{"compound": "monoclinic Na₂AuCoO₄", "space_group": "No. 8", "method": "r2SCAN+rVV10", "harmonic average of the effective mass of holes over crystal directions [m_0]": 4.326, "largest on-site spin moment [μB]": 1.618}
{"compound": "orthorhombic Ca₂ZnO₃", "space_group": "No. 71", "method": "PBEsol", "remark": "doubtful: two programs disagree under PBEsol", "harmonic average of the effective mass of holes over crystal directions [m_0]": 1.343}
{"compound": "monoclinic Tl₂LiAgThO₄", "space_group": "No. 8", "method": "PBEsol", "harmonic average of the effective mass of holes over crystal directions [m_0]": 0.691, "shear modulus (VRH average) [GPa]": 14.03, "E_Hill [GPa]": 37.21, "Poisson's ratio (Voigt–Reuss–Hill average)": 0.327, "longitudinal sound velocity vl (polycrystalline) [km s⁻¹]": 2.610}
{"compound": "monoclinic SnSiS₂Se₂", "space_group": "No. 5", "method": "PBEsol", "harmonic average of the effective mass of holes over crystal directions [m_0]": 0.629, "shear modulus (VRH average) [GPa]": 11.16, "E_Hill [GPa]": 27.70, "Poisson's ratio (Voigt–Reuss–Hill average)": 0.241, "longitudinal sound velocity vl (polycrystalline) [km s⁻¹]": 2.910}